DFT results

| compound | space group | theory | result |
|---|---|---|---|
| hexagonal LaMgSn | P6₃/mmc | r2SCAN | g(EF) 0.60 per eV per atom |
| cubic CrFeGeMn | F4̄3m | r2SCAN | total magnetic moment per atom 0.26 Bohr magnetons per atom |
| triclinic C₁₂H₂₂Co₅O₁₄ | P1̄ | r²SCAN+rVV10 | DOS effective mass md* of the conduction band 15 m₀; conduction band effective density of states Nc at 300 K 1.5e+21 per cm³; energy difference from the first conduction band to the next with the same spin 0.02 eV; spin splitting between the conduction band edges 0.01 eV; hole effective mass 47 m₀; effective hole mass for density of states calculations 10 m₀ |
| hexagonal BaIn₉Rh₂ | P6/mmm | r2SCAN | real part ε1 of the complex permittivity for 633 nm light -7.4; imaginary permittivity ε″ at 633 nm 29 |